WC predicts that Sc4Se4TeS in C2/m has an electron band mass of 0.46 m0.